DFT results

[MACE-MPA-0 (machine-learned potential)] PdCuGaO4 (space group Imma), neutral Ga vacancy, 28-atom cell, from the pure elements: energy of formation = 5.02 eV
[BLYP] Rb2NaIrCl6 (11-20) surface (space group P-3m1), 7.0 Å film: computed VBM–CBM gap = 2.20 eV
[HSE06+D3] La2SeF2Cl2 (space group R-3m), two-dimensional (2D) nanosheet, 1 layer: CBM depth below vacuum = 3.56 eV
[AM05] Sr4BiTe2Br (100) surface (space group I4/mmm), 6.6 Å film: computed direct band gap = 1.660 eV
[PET-OMat-S (machine-learned potential)] Pt2S3Se, S-site Sb (SbS) (site 3 of 3) in a sheet, 1 in 18: substitution energy E_sub = 0.59 eV
[DFT (r2SCAN)] Zr3CoNi2Al3, (10-10) film, about 12 Å thick (on the ordered crystal's own axes), with Pt for the outermost Ni: vacuum work function = 3.87 eV
[MGGAC] AcGaF6 (space group R-3m), neutral F self-interstitial (F_i), 24-atom cell: total spin magnetic moment of the cell = 1 μ_B, max. atomic spin moment ms = 0.491 μ_B
[DFT-PBEsol] MnFe5Pt2Ni8 (space group P1): average volume per atom = 11.4 A^3/atom
[HISS] MoCuAl10 (space group P-1): average DOS within approximately ±0.4 eV of the Fermi level = 0.392 states/eV per atom
[mBEEF] Ti9In3O2 (space group P-3m1), Zr substituting for Ti (13-fold site), 1 in 18 (remark: doubtful: it includes the strain energy of another functional's geometry): substitution energy E_sub = 0.10 eV
[hybrid DFT (HSE06)] YSc6N7 (space group Immm), neutral Sc vacancy defect (VSc) (site 1 of 3), 28-atom cell: computed widest gap in the density of states around EF = 1.378 eV, computed highest occupied to lowest unoccupied eigenvalue gap = 0.000 eV
[optB88-vdW] Ti8C3N4 (space group C2/m), neutral N vacancy defect (VN) (site 2 of 3), 30-atom cell, from the pure elements (remark: doubtful: it includes the strain energy of another functional's geometry): energy of formation = 5.50 eV
[r²SCAN+D3(BJ)] InGaSSe (space group R3m), neutral In-on-Se antisite defect (InSe) (next to 3 In), 32-atom cell: computed widest gap in the density of states around EF = 0.410 eV, computed highest occupied to lowest unoccupied eigenvalue gap = 0.000 eV
[hybrid DFT (HSE06)] BaIr2GaSn (100) surface (space group P4/nmm), 8.9 Å film: average DOS within approximately ±0.2 eV of the Fermi level = 0.395 states/eV per atom
[SOGGA] Sc2C (11-20) surface (space group P-3m1), 6.6 Å film: average DOS within approximately ±0.2 eV of the Fermi level = 0.722 states/eV per atom
[DFT (r2SCAN)] K6O2ClBr (space group Cmmm), neutral He interstitial (He_i), 30-atom cell, from the pure elements: energy of formation = 0.20 eV
[DFT-PBEsol] Ti2MoAl (space group P4/mmm), neutral Al-on-Ti antisite, 32-atom cell, from the pure elements: energy of formation = 0.48 eV
[optB88-vdW] paolovite (Pd2Sn), Sn-site W (WSn), 1 in 8: average DOS within approximately ±0.4 eV of the Fermi level = 0.501 states/eV per atom
[DD-r²SCANH] Al7As5Sb2 (space group I-4m2): computed widest gap in the density of states around EF = 1.858 eV, computed highest occupied to lowest unoccupied eigenvalue gap = 1.858 eV
[DFT (r2SCAN)] NbW4S5Se5, Se-site Br (BrSe) (site 1 of 5) in a sheet, 1 in 10 (remark: doubtful): vacuum work function = 5.43 eV
[PET-MAD-S 1.6 (machine-learned potential)] RbInPo (space group Cmcm): average volume per atom = 41.6 A^3/atom
[SOGGA11] SrYAu2Zn2 (space group C2/m): computed VBM–CBM gap = 0.00 eV
[AM05] C11b Cr2Al (space group I4/mmm), Rh substituting for Cr, 1 in 18 (remark: doubtful: it includes the strain energy of another functional's geometry): substitution energy E_sub = -0.93 eV
[hybrid DFT (HSE06)] Nb4Pt (100) surface (space group Fmmm), 5.2 Å film (remark: doubtful: it includes the strain energy of another functional's geometry): surface energy = 2.52 J/m2